Computed values

crystal	system	method	remark	result
gaseous RhCl	name: rhodium monochloride	ωB97M-V//ωB97X-D3(BJ)	-	Rh 4d character of the vertically ionized orbital 50 %; Cl 3p character of the vertically ionized orbital 49 %; root-mean-square radius of the orbital emptied on vertical ionisation 1.6 angstrom
gaseous Rh(O2CH)3	name: tris(formato)rhodium	ωB97M-V//ωB97X-D3(BJ)	-	Rh 4d character of the vertically ionized orbital 78 %; O 2p character of the vertically ionized orbital 20 %; root-mean-square radius of the orbital emptied on vertical ionisation 1.3 angstrom
gaseous Rh(Me-amd)(C2H4)	name: (N,N'-dimethylacetamidinato)(ethylene)rhodium	ωB97M-V//ωB97X-D3(BJ)	-	Rh 4d character of the vertically ionized orbital 77 %; N 2p character of the vertically ionized orbital 15 %; root-mean-square radius of the orbital emptied on vertical ionisation 1.4 angstrom
gaseous Rh(Me-amd)(C2H4)2	name: (N,N'-dimethylacetamidinato)bis(ethylene)rhodium	ωB97M-V//ωB97X-D3(BJ)	-	Rh 4d character of the vertically ionized orbital 82 %; N 2p character of the vertically ionized orbital 6 %; Rh 5s character of the vertically ionized orbital 6 %; root-mean-square radius of the orbital emptied on vertical ionisation 1.3 angstrom
gaseous RhCl(CO)2	name: dicarbonylchlororhodium	ωB97M-V//ωB97X-D3(BJ)	-	Rh 4d character of the vertically ionized orbital 78 %; Rh 5s character of the vertically ionized orbital 11 %; Cl 3p character of the vertically ionized orbital 6 %; root-mean-square radius of the orbital emptied on vertical ionisation 1.2 angstrom
gaseous RhOCl	name: chlorooxorhodium	ωB97M-V//ωB97X-D3(BJ)	spin-contaminated	Rh 4d character of the vertically ionized orbital 47 %; Rh 5s character of the vertically ionized orbital 19 %; O 2p character of the vertically ionized orbital 16 %; Cl 3p character of the vertically ionized orbital 15 %; root-mean-square radius of the orbital emptied on vertical ionisation 1.5 angstrom
gaseous Rh(acac)(cod)	name: (acetylacetonato)(1,5-cyclooctadiene)rhodium	ωB97M-V//ωB97X-D3(BJ)	-	Rh 4d character of the vertically ionized orbital 85 %; Rh 5s character of the vertically ionized orbital 5 %; O 2p character of the vertically ionized orbital 4 %; root-mean-square radius of the orbital emptied on vertical ionisation 1.2 angstrom
gaseous Rh(PH3)	name: (phosphine)rhodium	ωB97M-V//ωB97X-D3(BJ)	-	Rh 4d character of the vertically ionized orbital 63 %; Rh 5s character of the vertically ionized orbital 22 %; P 3p character of the vertically ionized orbital 12 %; root-mean-square radius of the orbital emptied on vertical ionisation 1.5 angstrom
gaseous Rh(NH2)	name: amidorhodium	ωB97M-V//ωB97X-D3(BJ)	-	Rh 4d character of the vertically ionized orbital 100 %; root-mean-square radius of the orbital emptied on vertical ionisation 1.0 angstrom
gaseous RhMeF	name: fluoro(methyl)rhodium	ωB97M-V//ωB97X-D3(BJ)	-	Rh 4d character of the vertically ionized orbital 87 %; F 2p character of the vertically ionized orbital 12 %; root-mean-square radius of the orbital emptied on vertical ionisation 1.1 angstrom
gaseous Rh(cod)	name: (1,5-cyclooctadiene)rhodium	ωB97M-V//ωB97X-D3(BJ)	-	Rh 4d character of the vertically ionized orbital 59 %; C 2p character of the vertically ionized orbital 33 %; weight of the vertical-ionisation hole orbital outside the span of the occupied free-atom shells 5 %; root-mean-square radius of the orbital emptied on vertical ionisation 1.7 angstrom
gaseous RhH(chd)	name: (1,3-cyclohexadiene)hydridorhodium	ωB97M-V//ωB97X-D3(BJ)	-	Rh 4d character of the vertically ionized orbital 83 %; C 2p character of the vertically ionized orbital 6 %; Rh 5s character of the vertically ionized orbital 5 %; H 1s character of the vertically ionized orbital 4 %; root-mean-square radius of the orbital emptied on vertical ionisation 1.2 angstrom
gaseous RhMe(CO)	name: carbonyl(methyl)rhodium	ωB97M-V//ωB97X-D3(BJ)	-	Rh 4d character of the vertically ionized orbital 78 %; Rh 5s character of the vertically ionized orbital 13 %; C 2p character of the vertically ionized orbital 5 %; root-mean-square radius of the orbital emptied on vertical ionisation 1.2 angstrom
gaseous Rh(EtCp)(CO)	name: carbonyl(ethylcyclopentadienyl)rhodium	ωB97M-V//ωB97X-D3(BJ)	a ground state's spin is unsure	Rh 4d character of the vertically ionized orbital 50 %; C 2p character of the vertically ionized orbital 43 %; O 2p character of the vertically ionized orbital 4 %; root-mean-square radius of the orbital emptied on vertical ionisation 1.8 angstrom